Simulation summary

Calculations on rhombohedral iron(III) fluoride (space group R-3c) with PBE+U yield a magnetic moment of 0.00 Bohr magnetons per atom.